According to DD-RSH-CAM, Ba substituting for Al (Ba_Al) in YAl3N4 (Cm) (ordered alloy, Wyckoff position 2a, coordinated by 4 N at an average distance of 1.96 Å) (remark: this method missed its lab check on levels) has an emission FWHM at 300 K for electron capture in charge state 0 of 0.60 eV.
According to r²SCAN ΔSCF on r²SCAN+rVV10 geometries, a Cl atom (bonded to Si, and to Al of the surface) of intact adsorbed SiHCl3 on pristine AlN(10-10) (coverage 1.08 × 10¹⁴ cm⁻²) (remark: its lab check passed, but had no case like this; partly dissociated, with a bond stretched by over 18%; at best metastable, as a reacted form is lower) has an E_B(Cl 2p3/2) (adsorbate-free surface E_vac = 0, calibrated to one experimental line) of 204.25 eV.
At the PBEsol ΔSCF on r²SCAN geometries level, an O atom (bonded to 1 Hf at 1.98 Å and 3 Ta at 2.06 to 2.49 Å; 1.1 Å from the defect's centre; 1.2 Å outside the electrode's outer plane) at an N vacancy (0.3 Å outside the electrode's outer plane) in a stack of TaN(001)–amorphous HfO2–TaN(001) junction with O added at an areal density of 4.8 nm⁻² (remark: atoms' shifts narrowly missed their lab check; one small model of the interface; the stack has a lower, rebuilt form; includes a wider rearrangement of the stack; atoms move off their sites) shows an O 1s BE shift vs. the same atom without the defect of 0.88 eV, an O 1s chemical shift due to initial-state effects, relative to the same atom in the defect-free system of 1.21 eV and a screening part of the defect-induced O 1s core-level shift (same atom, with vs. without the defect) of -0.33 eV.
According to DFT-r2SCAN, substitutional Pd on the Al sublattice at the (211) twin boundary in θ-CuAl2 (solute on the Al site 0.6 Å away from the interface plane, boundary area of 0.74 nm² per solute atom) (remark: not checked against measurements) has a segregation energy from substitutional solution in the CuAl2 bulk (negative when the solute is bound) of -0.69 eV.
At the DFT-HSE06 level, a missing oxygen atom with 2 added hydrogen atoms near the Si(001)/HfO2 interface (2.7 Å into amorphous HfO2 from interface 1, the upper Si(001) face against HfO2) (remark: one site in one model) shows a total spin moment in charge state +1 of 1 Bohr magnetons and a largest local magnetic moment by Hirshfeld analysis, on Si, charge state +1 of 0.53 Bohr magnetons.
At the transition-state theory on HSE06-D3(BJ)//r²SCAN+rVV10 with a ωB97M-V cluster correction level, the reaction GeH4(g) → GeH3* + H* (dissociative adsorption; GeH3 goes to the C atom and H to the Si atom) at two bonded surface atoms (bare Si and bare C) on 4H-SiC(11-20) passivated with hydrogen except at the sites involved (simulation cell of area 1.07 nm²) (remark: r2SCAN+rVV10 missed its lab check on barriers) shows a log_10 r for barrier crossing from the gas phase (r in s⁻¹ per unoccupied site, p = 1 Torr, T = 1100 °C) of 3.0, a log_10 r for barrier crossing from the gas phase (r in s⁻¹ per unoccupied site, p = 1 Torr, T = 1350 °C) of 3.1, a log_10 r for barrier crossing from the gas phase (r in s⁻¹ per unoccupied site, p = 1 Torr, T = 1600 °C) of 3.1 and a decadic logarithm of the unimolecular rate constant (s⁻¹) for reaction of the adsorbed complex at 1100 °C of 10.4.
According to HISS, a missing O atom near the SiO2-on-4H-SiC interface on the polar faces (model 3) (0.6 Å into the amorphous SiO2 from interface 2, the C face, (000-1), of 4H-SiC against SiO2, total charge 0, reaction: Si-C + HF → Si-F + H-C) (remark: one path at one site in one model; an end point may not be fully relaxed; may include a change elsewhere in the stack; not checked against measurements) has a ΔE_IS vs. neutral site + HF(g) of -0.01 eV, an E_TS relative to neutral site + HF(g) of 2.70 eV and a relative energy of the final state (zero: separated neutral site and HF gas molecule) of -0.88 eV.
According to DFT-r2SCAN, a Zn atom (bonded to 3 O; to 4 O without the defect; 3.06 Å from the defect) at an O vacancy holding two H (charge 0; as two H on metals; the missing O was bonded to 2 Ga and 1 Zn; nearest metals Ga at 1.8 Å, Zn at 2.0 Å, Ga at 2.8 Å, Zn at 3.2 Å and Zn at 3.3 Å) in a-Ga-Zn-O (cation ratio Ga:Zn = 1:5) (remark: such values missed their lab check; a learned potential made the glass; includes a lasting rearrangement of the glass) has a QCC C_Q for Zn-67 of 50.1 MHz and a η_Q of 0.56.
At the DFT-r2SCAN level, planar-constrained hexagonal h-ZnO doped with Y on 12.5% of cation sites and charge-balanced by 6.25% cation vacancies (stress-free, Zn39Y6O48 SQS supercell, one configuration) (remark: not checked against measurements) shows a unit-cell parameter a of 3.460 angstrom and a lattice constant c of 4.490 angstrom.
According to rev-vdW-DF2, Ru(EtCp)2 adsorbed on Al/Ru-terminated RuAl(110) has a shortest C–Ru bond length between adsorbate and surface of 2.38 angstrom, a shortest H–Ru bond length between adsorbate and surface of 1.96 angstrom, a max. C-C bond length (adsorbate) of 1.53 angstrom, a longest ruthenium-carbon bond length in the adsorbate of 2.22 angstrom and a carbon–hydrogen bond length in the adsorbate of 1.14 angstrom.
According to r²SCAN+rVV10, NaCl-type MgO supercell (16 f.u.) with 1 Al and 1 Li substituting for Mg (most stable configuration found, cell and ions fully relaxed, I4/mmm symmetry) (remark: not checked against measurements) has a largest O displacement magnitude u_max from ideal positions of 0.18 angstrom.
At the DFT-r2SCAN level, a Zn atom (bonded to 5 O; 3.56 Å from the defect) at interstitial H (charge +1; as a hydroxyl; nearest metals In at 2.4 Å, In at 2.4 Å, Ga at 2.4 Å, Zn at 2.6 Å and Zn at 3.2 Å) in amorphous 3:1:2 indium-gallium-zinc oxide (remark: such values missed their lab check; a learned potential made the glass; the sign means little, as η is near 1) shows a QCC C_Q for Zn-67 of -12.3 MHz and a η_Q of 0.93.
At the level of a collision-limit estimate on r²SCAN-D4//PBE0-D3(BJ), the gas-phase reaction InH2(CF3) → InH2 + CF3 (remark: not checked against measurements) shows an upper-bound log10 k(p→∞) at 400 °C, with k in s⁻¹ of -1.2.
At the DFT-PBEsol level, the band of the bend of OH bonded to Si (the higher in wavenumber of 2 such; one mode per cell) at the reacting site before the step O-Ru(C5H5)* + H2O → O-Ru(OH)* + CpH (earlier: RuCp2 binds at O-H and loses Cp as CpH) on α-cristobalite SiO2(101) with 4.9 single silanols per nm² (1.6 nm² cell) (remark: not checked against measurements; rough, from few k-points) shows an in-plane IR intensity per cell (x + y) of 98 km/mol.
According to DFT-HSE06, F substituting for Se (F_Se) in ordered Mg0.25Zn0.75Se (P-43m) (ordered phase of the alloy) has a d_min(F–Mg), q = +1 of 1.88 angstrom, a fluorine displacement from the lattice site in the +1 charge state of 0.72 angstrom, a d_min(F–Mg), q = -1 of 1.86 angstrom and a fluorine displacement from the lattice site in the -1 charge state of 1.26 angstrom.
At the DFT-r2SCAN level, a Zn atom (bonded to 4 O; 3.19 Å from the defect) at an O vacancy (charge +2; the missing O was bonded to 3 Ga; nearest metals Ga at 2.0 Å, Ga at 2.1 Å, Ga at 2.7 Å, Ga at 2.7 Å and Zn at 3.2 Å) in a-Ga-Zn-O (cation ratio Ga:Zn = 5:1) (remark: not checked against measurements; a learned potential made the glass; without the cell's charged background, about 0.2 eV higher per unit of positive charge; with the core hole its sign may differ) shows a ΔE_B(Zn 1s, initial state) with respect to the pristine-film Zn average of 0.45 eV and a Zn 1s binding energy shift without final-state effects, relative to the same atom in the absence of the defect of 0.05 eV.
At the HSE06 on r²SCAN geometries level, 3C-SiC (F-43m) containing 1.5×10²¹ cm⁻³ of substitutional Cd_C (3.12% of the C sublattice) (periodic charge-neutral doping, pristine r2SCAN lattice constants, SOC not included) (remark: not checked against measurements) shows a theoretical mean energy of the second-lowest majority-spin Cd p level in the gap (above the valence band edge) of 2.17 eV, a theoretical bottom of the second-lowest majority-spin Cd p level in the gap (above the valence band edge) of 2.17 eV, a theoretical top of the second-lowest majority-spin Cd p level in the gap (above the valence band edge) of 2.17 eV, a filling of the second-lowest majority-spin Cd p level in the gap of 100 % and a share on Cd of the second-lowest majority-spin Cd p level in the gap of 28 %.
At the detailed balance with unit sticking on optB88-vdW//rev-vdW-DF2 level, CH2CO adsorbed on Ir(100) (remark: the same calculation in rev-vdW-DF2 missed its lab check on binding energies) shows a desorption rate constant at 200 °C, log10(k/s⁻¹) of -5.3, a desorption rate constant at 300 °C, log10(k/s⁻¹) of -1.1 and a desorption rate constant at 400 °C, log10(k/s⁻¹) of 1.7.
At the CCSD(T)//ωB97X-D3(BJ) level, the gas-phase insertion TaCl5 + GeH2 → Ta(GeH2Cl)Cl4 (remark: the same calculation in ωB97M-V missed its lab check on transition metals' reaction enthalpies; the bond is only partly broken in the product) shows a 298 K reaction enthalpy of -150.7 kJ/mol.
At the DFT-HSE06 level, a Be–vacancy defect pair (Be_In–V_P) in zinc blende indium phosphide (F-43m) (ground-state structure at each charge state q) shows a formation energy change ΔE_form of the defect in charge state 0 for a -1.5% hydrostatic change in cell volume of -198 meV, a formation energy change ΔE_form of the defect in charge state 0 for a +1.5% hydrostatic change in cell volume of 173 meV, a strain-induced change in formation energy of the defect in charge state 0, most favourable orientation, (001) biaxial strain of -2% of -355 meV, a strain-induced change in formation energy of the defect in charge state 0, most favourable orientation, (001) biaxial strain of +2% of 152 meV, a strain-induced shift in formation energy for the lowest-energy defect orientation, uniaxial stress along [110], -1% strain, q = 0 of -142 meV and a strain-induced shift in formation energy for the lowest-energy defect orientation, uniaxial stress along [110], +1% strain, q = 0 of 12 meV.
At the PBEsol on rescaled r²SCAN geometries level, a free-standing 0.67 nm thick (100) film of NbP (I41md) (4 atomic layers, with 2.6 N atoms/nm² adsorbed in an ordered layer on the top face) (remark: functionals differ widely on its moments) shows a largest atomic moment, m_max of 0.00 Bohr magnetons.
At the HSE06+D3(BJ)//r²SCAN+rVV10 level, an isolated Re atom adsorbed on the clean α-Al2O3(0001) surface (remark: the same calculation in r2SCAN+rVV10 missed its lab check on metal adatoms) shows an atomic adsorption energy with respect to the isolated atom (negative means binding) of -1.561 eV.
At the DFT-HSE06 level, Ga on Ge's site in rutile GeO2 (P42/mnm) (charge 0, spin 1/2, about Cs symmetry, nucleus: Ga with 6 O at 1.88 to 2.06 Å, part of the defect, 2.06 Å from the atom with the most spin) (remark: the isotropic part lacks core polarization) shows a smallest-magnitude principal value of the ⁶⁹Ga hyperfine tensor of -32.2 MHz, a ⁶⁹Ga A-tensor eigenvalue of intermediate magnitude of -33.1 MHz and a largest-magnitude principal value of the ⁶⁹Ga hyperfine tensor of -34.2 MHz.
At the rev-vdW-DF2 level, HCl/Si-terminated NiSi2(111) with an Ni precoverage of 15.6 nm⁻² (A = 1.15 nm²) shows a shortest Cl–Ni bond length between adsorbate and surface of 2.39 angstrom and a chlorine–hydrogen bond length in the adsorbate of 1.30 angstrom.
At the HSE06 (partly with r²SCAN force constants) + T-matrix and Boltzmann transport level, Ir substituting for Si (Ir_Si) in zinc blende Ge0.5Si0.5 (ordered model, q = +1, n_def = 1×10²⁰ cm⁻³, without phonon-carrier scattering) (remark: the same calculation in r2SCAN missed its lab check on dopants that give free carriers; from a small supercell, whose images affect the defect strongly; the real, disordered material conducts heat much less well) shows a ⟨τ_ph-def⁻¹⟩ at 0.5 THz (IFC perturbation only) of 0.0067 ns⁻¹, a ⟨τ_ph-def⁻¹⟩ at 1 THz (IFC perturbation only) of 0.10 ns⁻¹, a ⟨τ_ph-def⁻¹⟩ at 1.5 THz (IFC perturbation only) of 0.50 ns⁻¹, a ⟨τ_ph-def⁻¹⟩ at 2 THz (IFC perturbation only) of 1.7 ns⁻¹, a ⟨τ_ph-def⁻¹⟩ at 3 THz (IFC perturbation only) of 42 ns⁻¹ and a ⟨τ_ph-def⁻¹⟩ at 4 THz (IFC perturbation only) of 45 ns⁻¹.
At the DFT-r2SCAN level, an extra La atom in densified amorphous SiO2 (charge +1, mean over cells) (remark: the glass is a bond-switching model) shows a total magnetic moment in the initial state of migration of 0.0 Bohr magnetons, a NN distance of La (initial state, IS, of the migration path) of 2.14 angstrom and a host strain energy at the start of the migration path of 9.14 eV.
At the r²SCAN+rVV10//rev-vdW-DF2 level, the reaction RhCl3* + B* → RhCl2* + BCl* on Rh(111) precovered with 23.8 B per nm² (1.01 nm² cell) (remark: the same calculation in rev-vdW-DF2 missed its lab check on clean surfaces' barriers; the surface itself rearranges; the layer rearranges into a lower form than its reference; an adsorbed state may be short-lived; it may split as it lands; the layer has a lower arrangement that the search missed; the barrier may be too high, as the path starts above the reactants' lowest state; the slab's lower magnetic state isn't used) shows an E_act vs. separately adsorbed reactants of 1.40 eV.
According to r²SCAN+rVV10//rev-vdW-DF2, CH3CH(CH3)NH2 adsorbate on Ni2Al3(10-11), Al-terminated (remark: the same calculation in rev-vdW-DF2 missed its lab check on binding energies) has a ΔG_ads (harmonic approximation, 200 °C, 10 Pa) of -0.15 eV, a ΔG_ads (harmonic approximation, 300 °C, 10 Pa) of 0.11 eV and a ΔG_ads (harmonic approximation, 400 °C, 10 Pa) of 0.36 eV.
At the DFT-r2SCAN level, W at the Rh/β-Si3N4 coincidence phase boundary, (111) plane of Rh against (0001) plane of β-Si3N4 (solute coverage 1 atom per 1.56 nm², 25:3 coincidence cell, 30° rotation, Si3N4 strained 2% and 2%) (remark: not checked against measurements; an idealized interface, with no sites tried inside the Si3N4; the host has moments that may be an artifact; the fracture surfaces are metastable; includes a transfer of charge that parted faces wouldn't have) shows a surface segregation energy E_seg^surf relative to substitution in bulk Rh, solute on the Si3N4 fracture surface (negative if bound) of 2.81 eV.
At the HISS level, a V_O–NH complex near the o-Hf0.5Zr0.5O2(100)/a-Al2O3 interface (0.0 Å into the a-Al2O3 from interface 1) (remark: one site in one model; not checked against measurements) shows an E_b (positive if bound) relative to an isolated NH radical at fixed charge 0 of 6.62 eV and a binding energy (positive if bound) relative to a free NH radical (Fermi level at the CBM of orthorhombic Hf0.5Zr0.5O2) of 6.17 eV.
According to PBEsol on HSE06 geometries, a B–P defect pair (B_Si–P_Si) in hafnon (hafnium silicate) (charge +1, spin 1/2, about Cs symmetry, nucleus: B with 4 O at 1.45 to 1.62 Å, part of the defect, 1.62 Å from the atom with the most spin) has an isotropic ¹¹B hyperfine coupling constant of -13.1 MHz, an axial part b of the boron-11 hyperfine tensor (where A∥ = a + 2b) of 1.53 MHz, an e²qQ/h for ¹¹B of 1.22 MHz and a Voronoi spin population of the atom of -0.013 electrons.
According to r²SCAN ΔSCF on r²SCAN+rVV10 geometries, a Cl atom (in Cl3Ti; bonded to Ti; Cl-Ti 2.27 Å) of the adsorbed product of the step TiCl4 → TiCl3* + Cl* on pristine MgO(100) (coverage 0.71 × 10¹⁴ cm⁻²) (remark: its lab check passed, but had no case like this; the product may have lower forms) has an E_B(Cl 2p3/2) (adsorbate-free surface E_vac = 0, calibrated to one experimental line) of 202.72 eV.